Crystal & Space group & System & Functional & M$_{tot}$ per cell [μ_B] & Highest spin moment of any atom [μ_B] \\
\hline
AgCaAsO$_{4}$ & I$\bar{4}$, #82 & potassium replacing calcium (KCa), 1 in 4 & vdW-DF-cx & 0.991 & 0.381 \\